First-principles data

brookite TiO2(010) surface, slab thickness = 13.9 Å by DFT-PBE => average nearest-neighbour interatomic distance 1.876 Å, slab thickness d between the centres of the outermost atoms 13.48 Å, closest atom–atom distance 1.790 Å
Mn1 Rh1(110) surface (space group Pm-3m), slab thickness = 12.7 Å by DFT-PBEsol => average nearest-neighbour interatomic distance 2.549 Å, slab thickness d between the centres of the outermost atoms 10.70 Å, closest atom–atom distance 2.479 Å
Mg1 Sr1(110) surface (space group Pm-3m), slab thickness = 14.8 Å by DFT-PBE => average nearest-neighbour interatomic distance 3.535 Å, slab thickness d between the centres of the outermost atoms 11.88 Å, closest atom–atom distance 3.466 Å
Ge7 K1 Na1(11-20) surface (space group P3m1), slab thickness = 6.3 Å by DFT-PBE => average nearest-neighbour interatomic distance 2.676 Å, slab thickness d between the centres of the outermost atoms 6.634 Å, closest atom–atom distance 2.528 Å
Cl1 N1 Os2 P2(010) surface (space group Pc), slab thickness = 5.6 Å by DFT (LDA) => average nearest-neighbour interatomic distance 2.008 Å, slab thickness d between the centres of the outermost atoms 5.889 Å, closest atom–atom distance 1.685 Å
In1 P1, thin (110)-oriented layer, ca. 12 Å thick, outermost phosphorus exchanged for antimony by DFT (LDA) => average nearest-neighbour interatomic distance 2.540 Å, vertical height h between the lowest and highest atoms 11.56 Å, distance from a substituted site to the nearest host atom in the film 2.715 Å
Sr2ZrTiO6 (space group I4/m), (100) surface, 8.4 Å film by DFT-PBEsol => average nearest-neighbour interatomic distance 2.040 Å, slab thickness d between the centres of the outermost atoms 7.622 Å, closest atom–atom distance 1.760 Å
C1 Hf1 N1 Zr1(11-20) surface (space group R3m), slab thickness = 6.5 Å by DFT-PBE => average nearest-neighbour interatomic distance 2.145 Å, slab thickness d between the centres of the outermost atoms 4.837 Å, closest atom–atom distance 2.110 Å
PtPdCo2 (space group Pmmm), (110) surface, 6.5 Å film by DFT-PBE => average nearest-neighbour interatomic distance 2.587 Å, slab thickness d between the centres of the outermost atoms 4.421 Å, closest atom–atom distance 2.572 Å
O4 Si1 Ti1(100) surface (space group Pmn2_1), slab thickness = 7.0 Å by DFT-PBEsol => average nearest-neighbour interatomic distance 1.739 Å, slab thickness d between the centres of the outermost atoms 6.125 Å, closest atom–atom distance 1.636 Å
YAlO3 (space group R-3c), (11-20) surface, 8.0 Å film by DFT-r2SCAN => average nearest-neighbour interatomic distance 1.927 Å, slab thickness d between the centres of the outermost atoms 7.146 Å, closest atom–atom distance 1.815 Å
N3 Ti1 Zr2(10-10) surface (space group P-3m1), slab thickness = 5.5 Å by DFT-PBEsol => average nearest-neighbour interatomic distance 2.029 Å, slab thickness d between the centres of the outermost atoms 4.194 Å, closest atom–atom distance 1.915 Å
Co1 Mn2 Ni1(110) surface (space group P4/mmm), slab thickness = 8.1 Å by DFT-PBEsol => average nearest-neighbour interatomic distance 2.389 Å, slab thickness d between the centres of the outermost atoms 6.111 Å, closest atom–atom distance 2.312 Å
Bi1 In1 Sb2 Te6 (space group Cm), 2D slab, 1L by PBE+D3(BJ) => average nearest-neighbour interatomic distance 2.997 Å, vertical height h between the lowest and highest atoms 7.416 Å, a 4.276 Å, length of lattice vector b 7.374 Å
Ta1 Ti1(010) surface (space group Cmmm), slab thickness = 13.7 Å by DFT-PBEsol => average nearest-neighbour interatomic distance 2.732 Å, slab thickness d between the centres of the outermost atoms 11.36 Å, closest atom–atom distance 2.693 Å
Cd1 Se2 Zn1(11-20) surface (space group P3m1), slab thickness = 4.2 Å by DFT-PBE => average nearest-neighbour interatomic distance 2.457 Å, slab thickness d between the centres of the outermost atoms 2.718 Å, closest atom–atom distance 2.404 Å
rutile SnO2(100) surface, slab thickness = 4.8 Å by DFT-PBE => average nearest-neighbour interatomic distance 2.026 Å, slab thickness d between the centres of the outermost atoms 4.510 Å, closest atom–atom distance 2.019 Å
Al1 Ga1 In2 N4(010) surface (space group Cm), slab thickness = 8.4 Å by DFT-PBE => average nearest-neighbour interatomic distance 1.955 Å, slab thickness d between the centres of the outermost atoms 6.986 Å, closest atom–atom distance 1.820 Å
Cu1 F8 Rh1(100) surface (space group Imm2), slab thickness = 6.2 Å by DFT (LDA) => average nearest-neighbour interatomic distance 1.788 Å, slab thickness d between the centres of the outermost atoms 5.693 Å, closest atom–atom distance 1.709 Å
Al2 Ni1(11-20) surface (space group P-3m1), slab thickness = 5.6 Å by DFT-PBEsol => average nearest-neighbour interatomic distance 2.361 Å, slab thickness d between the centres of the outermost atoms 4.343 Å, closest atom–atom distance 2.316 Å
Al1 In4 P4 Sb1(010) surface (space group Cm), slab thickness = 8.4 Å by DFT-PBE => average nearest-neighbour interatomic distance 2.513 Å, slab thickness d between the centres of the outermost atoms 7.480 Å, closest atom–atom distance 2.333 Å
Ru2 Ta1 Ti1(110) surface (space group P4/mmm), slab thickness = 6.5 Å by DFT-r2SCAN => average nearest-neighbour interatomic distance 2.643 Å, slab thickness d between the centres of the outermost atoms 4.500 Å, closest atom–atom distance 2.586 Å
La1 Pd2 Sb2(100) surface (space group P4/nmm), slab thickness = 6.9 Å by DFT (LDA) => average nearest-neighbour interatomic distance 2.716 Å, slab thickness d between the centres of the outermost atoms 5.246 Å, closest atom–atom distance 2.525 Å
C1 Cl4 O1 Sc4 (space group P2/m), 2D slab, 1L by PBE+D3(BJ) => average nearest-neighbour interatomic distance 2.386 Å, vertical height h between the lowest and highest atoms 5.779 Å, a 3.371 Å, length of lattice vector b 5.846 Å